First-principles data

## Rb2Sb2Al2O7 (P-3m1), (10-11) surface, 12.7 Å film
HSEsol results
calculated band gap: 3.15 eV

## Ti$_3$Rh$_6$FeCo$_2$ (C2/m)
BLYP results
remark: not the ground state
total magnetic moment per atom: 0.22 μB/atom

## YMnC$_2$ (P6$_3$/mmc), (11$\bar{2}$0) facet, film thickness 5.0 Å
DFT (r2SCAN) results
calculated band gap: 0.00 eV

## ScIn$_2$N$_3$ (Immm)
SCAN+rVV10 results
remark: doubtful: it includes the strain energy of another functional's geometry
formation enthalpy: -0.70 eV atom⁻¹

## SrVNiAs$_2$ (I$\bar{4}$m2), neutral vanadium vacancy, supercell of 25 atoms
r2SCAN+rVV10 results
DOS within ~0.4 eV of E$_F$: 0.490 states/eV per atom
spin polarisation in the vicinity of the Fermi level: 4.40 %
net magnetic moment of the simulation cell (spin only): 3.582 μ_B
largest atomic spin magnetic moment: 1.179 μ_B

## Ti$_4$As$_3$ (I$\bar{4}$3d), neutral arsenic interstitial, 28-atom simulation cell, As-rich chemical potentials
DFT (LDA) results
remark: doubtful: it includes the strain energy of another functional's geometry
E$_f$: 3.60 eV

## ScTiIr (Pnma)
MACE-MPA-0 (machine-learned potential) results
remark: without LO-TO splitting
ω$_{max}$(Γ): 241 cm-1

## Cd$_2$Zn$_4$S$_5$Se (Cm), neutral selenium interstitial, 36-atom supercell, referenced to the pure elements
hybrid DFT (HSE06) results
remark: doubtful: it includes the strain energy of another functional's geometry
E$_f$: 2.10 eV

## CoCuAl$_4$ (P3m1), silicon dopant on an aluminum site (next to 9 Al and 3 Cu), site fraction 1/16
DFT (r2SCAN) results
cell length a: 2.746 Å
cell length c: 12.56 Å
doped-site bond distance d$_{avg}$, averaged over the 12 nearest neighbours: 2.717 Å
volume change per atom: -0.740 %

## LiAs (P2$_1$/c), (100) facet, film thickness 10.2 Å
WC results
conduction band minimum below the vacuum level: 3.03 eV

## Fe5Co4 (I4/mmm)
DFT (PBEsol) results
DOS within ~0.2 eV of E$_F$: 0.715 states/eV per atom
spin polarisation in the vicinity of the Fermi level: -53.96 %
G$_H$: 106.2 GPa
E$_{Hill}$: 274.2 GPa
c$_{11}$: 306.4 GPa
c$_{12}$: 173.2 GPa

## GaAl3As4 (R3m), neutral Ga vacancy (site 2 of 2), 48-atom cell, from the pure elements
hybrid DFT (HSE06) results
remark: doubtful: it includes the strain energy of another functional's geometry
E$_f$: 4.46 eV